First-principles data

DFT-r2SCAN gives a Zn atom (bonded to 4 O; 3.05 Å from the defect) at interstitial H (charge +1; as a hydroxyl; nearest metals Ga at 2.4 Å, In at 2.6 Å, Ga at 2.8 Å, Ga at 2.9 Å and Zn at 3.0 Å) in a-InGaZnO4 (remark: such values missed their lab check; a learned potential made the glass; includes a lasting rearrangement of the glass) a ⁶⁷Zn quadrupole coupling constant (C_Q) of 20.1 MHz and an electric field gradient asymmetry parameter of 0.55.